Within r2SCAN+rVV10, Sr2Ga7Ge (P4mm) is found to have a shear modulus of 30 GPa and a Young's modulus of 78 GPa.

MnRuSb6 (manganese ruthenium antimonide) (C2/m) was studied in r2SCAN, where its shear modulus equals 48 GPa and its Young's modulus equals 118 GPa.

BaFeIrAs2 (barium iron iridium arsenide) (I-4m2) was studied in r2SCAN, where its shear modulus equals 28 GPa and its Young's modulus equals 75 GPa.

alpha-sodium monouranate was studied in r2SCAN, where its shear modulus equals 37 GPa and its Young's modulus equals 93 GPa.

Within r2SCAN, intermetallic La2Pt6Sn (R-3m) (no spin) is found to have a shear modulus of 45 GPa and a Young's modulus of 123 GPa.

Within r2SCAN+rVV10, intermetallic K2Hg6Sn (P-3m1) is found to have a shear modulus of 8 GPa and a Young's modulus of 21 GPa.

Within r2SCAN, Ta3Al (Cmcm) is found to have a shear modulus of 82 GPa and a Young's modulus of 215 GPa.

La3 O18 Si6 V1 (P1) was studied in r2SCAN, where its shear modulus equals 33 GPa and its Young's modulus equals 86 GPa.